Simulation summary

α-cristobalite SiO2(101) terminated by 4.9 non-geminal single silanol groups per nm², reaction O-SiMe3* + NH2 → O-SiMe2(CH2)* + NH3 (hydrogen abstraction by a radical; following O-H* + SiMe3(NMe2) → O-SiMe3* + HNMe2; the grafted Si is bonded to one O of the surface), A = 1.63 nm² per surface cell by ωB97M-V//r²SCAN+rVV10 with a CCSD(T) cluster correction (remark: not checked against measurements) -> E_ads of the unreacted molecule (negative = bound) -0.42 eV, E_rxn (separated products vs. separated reactants) -0.32 eV, reaction energy ΔE, separated reactants → adsorbed products (before desorption) -0.46 eV, energy of desorption of the gaseous product 0.14 eV
otherwise H-covered Ge(001)-2×1, reaction SiH3CH3(g) → SiH2CH3* + H* (dissociative adsorption) at the two atoms of one dimer (bare Ge and bare Ge), 2.56 nm² cell by RPBE//r²SCAN+rVV10 (remark: not checked against measurements) -> E_ads of the unreacted molecule (negative = bound) 0.17 eV, reaction energy ΔE, separated reactants → product -0.94 eV
Cl-terminated Si(100)-(2×1) (one Cl per dimer atom), etch step (*Si)2(*SiCl)SnCl + HCl(g) → (*Si)(*SiCl)SnCl2 + *SiH (HCl breaking the Sn-Si back bond; Sn in place of the reacting Si atom), simulation cell of 1.18 nm² by r²SCAN+rVV10 (remark: not checked against measurements) -> adsorption energy ΔE_ads of the unreacted species (more negative = more strongly bound) -0.20 eV, ΔE (separated reactants → product) 0.16 eV
otherwise H-terminated 4H-SiC(0001) with bilayer steps, reaction C2H4(g) → C2H4* (addition to dangling bonds; one C atom bonds to the bare site) at a bare C atom at a step's edge, neighbouring C capped by H, 2.62 nm² simulation cell by HSE06-D3(BJ)//r²SCAN+rVV10 (remark: not checked against measurements) -> E_ads of the unreacted molecule (negative = bound) -0.31 eV, reaction energy ΔE, separated reactants → product -0.68 eV
(100)-oriented Si0.5Ge0.5 with a 2×1 surface whose dimer atoms each carry one H, etch step (*Ge)(*GeH)(*Si)SiF + HF(g) → (*GeH)(*Si)SiF2 + *GeH (HF breaking the Si-Ge back bond), initial coordination shell of Si: F at 1.61 Å, Si at 2.36 Å, two Ge at 2.39 and 2.46 Å, rupture of the 2.39 Å bond, supercell area 1.22 nm² by RPBE//r²SCAN+rVV10 (remark: not checked against measurements; one random arrangement of the alloy) -> adsorption energy ΔE_ads of the unreacted species (more negative = more strongly bound) -0.07 eV, ΔE (separated reactants → product) -0.17 eV
fluorinated (-111)-oriented slab of monoclinic HfO2 with 18.3 × 10¹⁴ fluorine atoms per cm², ligand transfer F* + BCl3 → Cl* + BFCl2, which hands Cl to a top Hf atom (originally bonded to 5 F and 3 O), surface area of 1.31 nm² per cell by RPBE//r²SCAN+rVV10 (remark: not checked against measurements; the starting site has a lower form; the surface is metastable, as it has a lower form) -> adsorption energy E_ads prior to reaction, with negative values for exothermic adsorption 0.33 eV, ΔE_rxn (separated reactants → separated products, lowest-energy surface configuration found) 0.02 eV
clean α-Al2O3(0001), etch step CH3Cl(g) → CH3 (on 1 O) + Cl (on 1 Al) (CH3Cl breaking its C-Cl bond), surface area of 1.37 nm² per cell by rev-vdW-DF2//r²SCAN+rVV10 (remark: not checked against measurements) -> adsorption energy E_ads prior to reaction, with negative values for exothermic adsorption -0.84 eV, ΔE_rxn (separated reactants → product) -1.67 eV
F-terminated β-Ga2O3(010) (11.6 F/nm²), ligand transfer F* + Al(CH3)3 → CH3* + AlF(CH3)2, which hands CH3 to a top Ga atom (originally bonded to 3 F and 2 O; already with 1 CH3 in place of as many F), surface area of 1.37 nm² per cell by ωB97M-V//r²SCAN+rVV10 (remark: not checked against measurements; a ligand has nearly transferred in the adsorbed state; the surface is metastable, as it has a lower form) -> adsorption energy E_ads prior to reaction, with negative values for exothermic adsorption -2.09 eV
β-Si3N4(0001) with 6.0 OH and 6.0 NH per nm², etch step (*N)2(*NH)Si(OH) + HF(g) → (*N)(*NH)SiF(OH) + *NH (HF breaking the Si-N back bond (to *N)), 1.50 nm² cell by RPBE//r²SCAN+rVV10 (remark: not checked against measurements; the surface is metastable, as it has a lower form) -> adsorption energy ΔE_ads of the unreacted species (more negative = more strongly bound) -0.23 eV, ΔE (separated reactants → product) 0.69 eV, E(product) − E(separated reactants) at the best site found 0.01 eV
OH-terminated amorphous InGaZnO4 (6.9 OH/nm²), reaction O-SnMe(NMe2)2* + H2O → O-SnMe(NMe2)(OH)* + HNMe2 (co-reactant's ligand exchange; following O-H* + SnMe(NMe2)3 → O-SnMe(NMe2)2* + HNMe2; the grafted Sn is bonded to two O of the surface), A = 1.16 nm² per surface cell by r²SCAN+rVV10 (remark: not checked against measurements; one patch of a glass that a learned potential made) -> E_ads of the unreacted molecule (negative = bound) -0.95 eV, E_rxn (separated products vs. separated reactants) -0.33 eV, reaction energy at the most stable site found, from separated reactants to separated products -0.51 eV, reaction energy ΔE, separated reactants → adsorbed products (before desorption) -0.91 eV, energy of desorption of the gaseous product 0.58 eV
clean (110) surface of AlAs, reaction Mg(C5H5)2(g) → MgC5H5* + C5H5* (dissociative adsorption; MgC5H5 goes to the As atom and C5H5 to the Al atom) at two bonded surface atoms (bare Al and bare As), A = 1.36 nm² per surface cell by r²SCAN+rVV10 (remark: not checked against measurements) -> E_ads of the unreacted molecule (negative = bound) -1.18 eV, E(product, best site found) − E(separated reactants) -1.14 eV